* MoPt [P4/mmm]: DFT-PBEsol calculated electronic band gap 0.00 eV
* Ba2Ta2O7 [Fd-3m]: MACE-MPA-0+D3(BJ) (machine-learned potential) (remark: without LO-TO splitting) highest optical phonon frequency at Γ 735 cm^-1
* B19 MoIr [Pmma]: DFT (LDA) density of states within about 0.2 eV of the Fermi energy 0.690 states/eV per atom, mean carrier speed at the Fermi energy 5.645 10⁵ m/s
* BaSrTiSnO6 [Pmmm], +2.4% biaxial strain in the (100) plane, other dimensions held: DFT (LDA) (remark: doubtful) energy relative to the unstrained structure 17.95 meV/atom